DFT results

Compound, System, Functional, Remark, Result
aqueous complexation reaction Mn(HO2)2(H2O)4⁺ + HO2⁻ = Mn(HO2)2(H2O2)(OH)(H2O)2⁰ + H2O, "ligand, in any protonation state: peroxide", ωB97M-V/SMD//B3LYP-D4 with no outer waters, this method missed its lab check; the method's mean absolute error on like measurements is 8.1 log units, log stability constant (log₁₀ K) at 25 °C 13.5; standard-state reaction Gibbs free energy (25 °C) -77.2 kJ mol⁻¹
amorphous InGaZnO4 cooled from the melt at 3 K/ps, "O atom (bonded to 2 Ga and 2 Zn; 3.44 Å from the defect) at an O vacancy holding one H (charge -1; as H on metal; the missing O was bonded to 2 In and 1 Ga; nearest metals Ga at 1.5 Å, In at 1.8 Å, In at 2.3 Å, Zn at 3.1 Å and Zn at 3.2 Å)", r2SCAN, "such values missed their lab check; a learned potential made the glass; it may ionize in a larger cell; metals trap two of the electrons, and in HSE06 such forms are almost never as stable as charge +1", ¹⁷O quadrupolar coupling constant C_Q 3.39 MHz; asymmetry parameter η of the electric field gradient tensor 0.46